BO adsorbed on Mo(111); rev-vdW-DF2; net Bader charge on the adsorbate -1.08 e; work function change on adsorption (one adsorbate per 1.2 nm²) 0.11 eV; highest harmonic wavenumber of the adsorbate 1044 cm-1
CH2CCH* dissociation to CHCCH* + H* on the NiSi(111) surface exposing both Ni and Si; rev-vdW-DF2 (remark: this method missed its lab check); activation barrier from the adsorbed reactant 1.24 eV
aqueous-phase scission of the silicon–germanium bond in SiH2(OH)-Ge(SiH3)3 (a molecular model for SiGe) by the F⁻ ion, with 3 extra explicit water molecules and 1 M etchant, via an associative route; ωB97M-V/SMD//B3LYP-D4 (remark: this method missed its lab check); Gibbs energy of the reactant complex relative to the separated reactants (25 °C) 16.9 kJ/mol; Gibbs energy of the first transition state relative to the separated reactants (Si-F forms, 25 °C) 35.4 kJ/mol; Gibbs energy of the first intermediate relative to the separated reactants (adduct, 25 °C) 16.8 kJ/mol; Gibbs energy of the second transition state relative to the separated reactants (Si-Ge breaks, 25 °C) 44.0 kJ/mol; Gibbs energy of the second intermediate relative to the separated reactants (with the bond broken and a new group on the center, 25 °C) -9.8 kJ/mol; Gibbs energy of the third transition state relative to the separated reactants (H transfer, 25 °C) 15.3 kJ/mol
free pair of neutral fluorine and tin atoms, lowest electronic state found, relative to the separated-atom limit; scalar-relativistic MP2 (remark: not checked against measurements); interaction energy (0.5 Å apart) 902.7 eV; interaction energy (0.6 Å apart) 506.1 eV; interaction energy (0.7 Å apart) 298.9 eV; interaction energy (0.8 Å apart) 184.8 eV; interaction energy (0.9 Å apart) 117.2 eV; interaction energy (1 Å apart) 73.25 eV
fluorinated alpha-Al2O3(0001), 10.2 F/nm², reaction Al(HCOO)3* → Al vacancy + Al(HCOO)3(g) at a top Al atom (originally bonded to 3 F and 3 O), rebuilt surface, 1.37 nm² simulation cell; RPBE//r2SCAN+rVV10 (remark: not checked against measurements; the starting site has a lower form; the surface has many rebuilt forms, and lower ones may exist); desorption energy of the etch product 2.54 eV
amorphous mixed oxide of indium, gallium and zinc in the atomic proportions 3:2:1, O atom (neighbours Ga at 1.97 Å (which has 5 O), Zn at 2.01 Å (4 O), In at 2.06 Å (5 O), In at 2.27 Å (6 O); 3.12 Å from the defect) at interstitial H (charge -1; as H on metal; nearest metals Ga at 1.8 Å, In at 2.0 Å, Zn at 2.4 Å, In at 2.5 Å and Ga at 2.8 Å); r2SCAN (remark: not checked against measurements; a learned potential made the glass; usually not the lowest form at this charge; includes a lasting rearrangement of the glass; without the cell's charged background, about 0.2 eV higher per unit of positive charge; with the core hole its sign may differ); initial-state O 1s binding-energy shift (relative to its element's mean in the defect-free film) 0.76 eV; initial-state O 1s binding-energy shift (relative to the same atom without the defect) 0.57 eV
bare RuAl(110), Cl atom (bonded to Si, and to Ru of the surface) of intact adsorbed SiH3Cl, coverage 1.00 per nm²; PBEsol ΔSCF on r2SCAN+rVV10 geometries (remark: not checked against measurements; at best metastable, as a reacted form is lower); core-level Cl 2p3/2 binding-energy shift (relative to Cl bonded to Si in gaseous SiH3Cl, after adding the adsorbate-free surface's work function) -1.29 eV
the gas-phase insertion WCl5 + SiH2 → W(SiH2Cl)Cl4; r2SCAN-D4//ωB97X-D3(BJ) (remark: the same calculation in ωB97M-V missed its lab check on transition metals' reaction enthalpies; strong spin-orbit coupling is left out; the bond is only partly broken in the product); reaction enthalpy at 298 K -258.5 kJ/mol
amorphous InGaZnO4 of low density (4.75 g/cm³), O atom (bonded to 1 In and 2 Ga; 3.90 Å from the defect) at interstitial H (charge -1; as H on metal; nearest metals In at 1.7 Å, Zn at 2.8 Å, Ga at 3.6 Å and Ga at 3.8 Å); r2SCAN (remark: such values missed their lab check; a learned potential made the glass; usually not the lowest form at this charge); quadrupole coupling C_Q of ¹⁷O 5.46 MHz; field-gradient asymmetry η 0.33
free pair of neutral arsenic and hafnium atoms, vs. E_cm, classical scattering on the repulsive part of V(r), lowest state found; scalar-relativistic MP2 (remark: not checked against measurements; less sure, as one determinant describes the pair poorly); momentum-transfer cross section (at 100 eV) 4.64 Å²; momentum-transfer cross section (at 300 eV) 2.96 Å²; momentum-transfer cross section (at 1000 eV) 1.67 Å²
reaction AlCl* + H* → Al* + HCl* on Al/Ni-terminated NiAl(110); r2SCAN+rVV10//rev-vdW-DF2 (remark: the same calculation in rev-vdW-DF2 missed its lab check; the top lies below the separated reactants or products); activation barrier from the separately adsorbed reactants 2.53 eV
gas-phase dissociation TaCl2(NMe2) → TaCl(NMe2) + Cl; PBE0-D3(BJ)//ωB97X-D3(BJ) (remark: not checked against measurements; a ground state's spin is unsure); bond dissociation energy at 0 K 4.85 eV
reaction Co(EtCp)* → Co* + (EtCp)* on Si-terminated CoSi2(111); optB88-vdW//rev-vdW-DF2 (remark: the same calculation in rev-vdW-DF2 missed its lab check; no saddle was found on the path); energy of the proposed path's top above the adsorbed reactant 1.39 eV
amorphous ternary oxide containing indium and gallium in a mole ratio of 1 to 1, O atom (bonded to 1 In and 2 Ga; 2.92 Å from the defect) at interstitial H (charge +1; as a hydroxyl; nearest metals In at 2.7 Å, Ga at 2.7 Å, In at 2.7 Å, Ga at 2.8 Å and In at 2.9 Å); LAK on r2SCAN geometries (remark: such values missed their lab check; a learned potential made the glass; includes a lasting rearrangement of the glass); quadrupole coupling C_Q of ¹⁷O 5.07 MHz
amorphous mixed oxide of indium, gallium and zinc in the atomic proportions 1:4:1, O atom (bonded to 3 Ga and 1 Zn at 1.93 to 2.10 Å), pristine structure from quench run 2; HSE06 on r2SCAN geometries (remark: such values missed their lab check; a learned potential made the glass); quadrupole coupling C_Q of ¹⁷O 2.76 MHz
GeAsSe [Pnna], interstitial P; DD-RSH-CAM; distance from the P atom to its nearest neighbour, As (charge +1) 2.33 Å; distance from the P atom to its nearest neighbour, Se (charge 0) 2.24 Å; distance from the P atom to its nearest neighbour, Se (charge -1) 2.22 Å
one Fe atom on free-standing monolayer h-BN with a single N vacancy, at the transition state for passing through; r2SCAN+rVV10; height above the sheet's mid-plane -0.10 Å; Bader charge of Fe -0.37 e; Hirshfeld moment of Fe 1.09 μB; net spin moment 1 μB; shortest Fe-B distance 1.75 Å; deformation energy of the sheet 3.31 eV
Si(001)-(2×1):H at an in-plane strain of −1.5%, reaction Ge2H6(g) + H* → GeH3* + GeH4(g) (exchange with a surface group; the molecule's Ge atom gives one of its own H atoms to the leaving group, and takes the surface's) at a surface Si atom, slab model with a 2.29 nm² lateral cell; rev-vdW-DF2//r2SCAN+rVV10 (remark: not checked against measurements); adsorption energy before reaction (negative if bound) -0.32 eV; reaction energy (from the separated reactants to the separated products) -0.16 eV; reaction energy (from the separated reactants to the adsorbed products, before desorption) -0.31 eV; desorption energy of the gaseous product 0.15 eV
α-cristobalite SiO2(101) with 4.9 single silanols per nm², C atom (in C5H13O2Si; bonded to 3 H and C) of the adsorbed product of the step O-H* + Si(nPr)(OMe)3 → O-Si(nPr)(OMe)2* + MeOH, coverage 0.61 per nm²; r2SCAN+rVV10 (remark: the product may have lower forms); bond length C-H 1.09 Å; bond length C-C 1.52 Å; height above the adsorbate-free surface's top heavy atom 1.3 Å
Si on Hf's site in a stack of monoclinic HfO2(010) between TiN(001) electrodes with 7.5 more O per nm², 3.4 Å from the electrode's outer plane at interface 1, in the monoclinic HfO2, at a site bonded to 7 O, 9.4×10¹³ per cm²; PBEsol (remark: one site in one model; the defect moves or rebonds away from this site; includes a wider rearrangement of the stack; another form of the defect shifts it differently; only its sign was checked against measurements); shift of the electron barrier (positive if the effective work function rises) -0.13 eV
one He atom on free-standing graphene with a divacancy, TS geometry for crossing the membrane; r2SCAN+rVV10; deformation energy of the sheet 0.38 eV; net spin moment 0.00 μB
NH2/NH-terminated amorphous Si3N4 (4.3 NH2/nm², 4.3 NH/nm²), reaction N-H* + MoO2Cl2 → N-MoO2Cl* + HCl at a full inhibitor layer of HCOOH (bound by HCOOH + NH2* → CHO2* + NH3; 4.3 per nm²), less one molecule per cell,, 1.16 nm² of surface per supercell; rev-vdW-DF2//r2SCAN+rVV10 (remark: not checked against measurements; its edge-sharing tetrahedra may be unusually reactive; one patch of a glass that a learned potential made; the slab has a lower form); transition-state energy (relative to the separated reactants) 0.23 eV; activation barrier (from the adsorbed state) 1.13 eV; reaction energy (from the separated reactants to the adsorbed products) -0.50 eV; reaction energy (from the separated reactants to the separated products) -0.11 eV
amorphous mixed oxide of indium, gallium and zinc in the atomic proportions 1:2:1, Zn atom (bonded to 4 O; 3.99 Å from the defect) at an O vacancy holding one H (charge +1; as H on metal; the missing O was bonded to 3 Ga; nearest metals Ga at 1.7 Å, Ga at 2.7 Å, Zn at 3.2 Å, Ga at 3.3 Å and Zn at 3.5 Å); LAK on r2SCAN geometries (remark: such values missed their lab check; a learned potential made the glass); quadrupole coupling C_Q of ⁶⁷Zn 38.6 MHz
TiN(111) with a mixed O/OH termination (O:OH = 2:1) filling all sites of the next N layer, C atom (bonded to 3 H and C; one of 3 alike) of intact adsorbed AlEt3, surface coverage 1.08 nm⁻²; PBEsol ΔSCF on r2SCAN+rVV10 geometries (remark: its lab check passed, but had no case like this; an idealized termination; the hole is probably overscreened in this small cell); core-level C 1s binding energy (from the Fermi level, calibrated to one measured line) 284.57 eV
(10-10) slab in vacuum with 6 cation layers cleaved from bulk wurtzite ZnO (space group P6_3mc), 2 adsorbed HF per face in a 2×1 cell (34 Å²); one-shot HSE06 on r2SCAN+rVV10 orbitals and geometries (remark: not checked against measurements; sensitive to the arrangement of H; the k-mesh can miss a band edge); electron affinity (from the bulk band edge, mean of both faces) 6.55 eV
freestanding HfO2 membrane with (011) faces and 8 cation layers, derived from the polar oIII polymorph (Pca2_1), c as polar axis, positive polar surface functionalized with OH⁻ and negative one with H⁺, areal density 2 per 37 Å² each; r2SCAN+rVV10 (remark: not checked against measurements; it may have no barrier to the lower form; only metastable); mean cation Bader charge in cation layer 7 (counted from the polarization's positive face) 2.65 e; mean cation Bader charge in cation layer 8 (counted from the polarization's positive face) 2.60 e
near-interfacial V_O defect with one F atom added, a-HfO2 on a-InGa3Zn2O8, 0.1 angstroms inside the HfO2 (amorphous) from interface 2; HISS (remark: one site in one model; the defect moves or rebonds away from this site; a lower structure may be missing; not checked against measurements); passivation reaction energy (negative if exothermic) exchanging atoms with F2 molecules (Fermi level at mid-gap of amorphous InGa3Zn2O8) -2.23 eV; passivation reaction energy (negative if exothermic) from HF, releasing 1/2 H2 (Fermi level at mid-gap of amorphous InGa3Zn2O8) 0.81 eV
4H polytype of SiC (P6₃mc) with gallium substituted for 2.78% of its silicon atoms (1.3×10²¹ dopants per cm³), ordered array of neutral impurities on hexagonal (h) sites, 4 nearest-neighbor C, pure host's r2SCAN lattice, local symmetry 3m, spin-orbit coupling neglected; r2SCAN (remark: not checked against measurements; another form is close in energy, and other methods may prefer it); spectral weight kept by the unfolded band (at the Fermi surface) 68 %; share of the band on Ga (at the Fermi surface) 7.2 %; share of the band on the replaced atom before doping (at the Fermi surface) 0.7 %
zinc blende SiGe, germanium–silicon divacancy, an ordered alloy, charge -1, spin 1/2, about C1 symmetry, nucleus: Ge with 4 Si at 2.41 to 2.60 Å, 5.32 Å from the atom with the most spin; HSE06 (remark: the ground state is unsure; sensitive to the k-mesh; rough, as it's sensitive to the k-mesh; the isotropic part lacks core polarization); principal ⁷³Ge hyperfine value (smallest in size) -17.9 MHz; principal ⁷³Ge hyperfine value (middle in size) -18.0 MHz; principal ⁷³Ge hyperfine value (largest in size) -22.4 MHz
otherwise clean Ge(001)-2×1, with one Sn atom as the first atom's partner in its dimer, reaction H* + H* → H2(g) (recombinative desorption) at neighbouring atoms of two dimers in one row (Ge-H and Ge-H), 2.56 nm² cell; transition-state theory on rev-vdW-DF2//r2SCAN+rVV10 (remark: r2SCAN+rVV10 missed its lab check on barriers); log10 of the rate constant of crossing the barrier in s⁻¹ (300 °C) 2.7; log10 of the rate constant of crossing the barrier in s⁻¹ (400 °C) 4.3; log10 of the rate constant of crossing the barrier in s⁻¹ (500 °C) 5.4
InAl7N8 [Cm], Mg on In's site, an ordered alloy; DD-RSH-CAM (remark: this method missed its lab check on levels); emission width at 300 K (electron capture at charge 0) 0.64 eV
amorphous ternary oxide containing gallium and zinc in a mole ratio of 1 to 1, O atom (neighbours Ga at 1.91 Å (which has 4 O), Zn at 1.96 Å (3 O), Zn at 2.07 Å (4 O), Zn at 2.14 Å (4 O); 3.06 Å from the defect) at an O vacancy holding one H (charge -1; as H on metal; the missing O was bonded to 1 Ga and 3 Zn; nearest metals Ga at 1.5 Å, Zn at 1.7 Å, Zn at 1.8 Å, Zn at 2.0 Å and Ga at 3.3 Å); r2SCAN ΔSCF (remark: not checked against measurements; a learned potential made the glass; metals trap two of the electrons, and in HSE06 such forms are almost never as stable as charge +1; without the cell's charged background, about 0.2 eV higher per unit of positive charge); core-level O 1s binding-energy shift (relative to its element's mean in the defect-free film) 0.35 eV